a-InGaZnO4 cooled at a rate of 3 × 10¹² K/s, Ga atom (with a share of the trapped electrons; neighbours O at 1.86, 1.89 and 2.14 Å; nearest metal Zn at 2.49 Å; 1.63 Å from the defect) at an O vacancy (charge 0; the missing O was bonded to 1 In, 1 Ga and 2 Zn; nearest metals Ga at 1.6 Å, Zn at 1.9 Å, Zn at 2.5 Å, In at 2.5 Å and Ga at 3.5 Å)
functional: r²SCAN ΔSCF
remark: not checked against measurements; a learned potential made the glass
core-level Ga 2p binding-energy shift (relative to its element's mean in the defect-free film): -0.91 eV